DFT results

At the HSE06-D3(BJ)//r²SCAN+rVV10 level, a neutral Pb atom on Si's site in clean Si(001)-2×1, with its top layer of P (2.36 nm² cell) (remark: r2SCAN+rVV10 missed its lab check; includes a rearrangement of the surface) shows a segregation energy from layer 9 to layer 3 (beneath a dimer row), negative if favorable of 0.52 eV.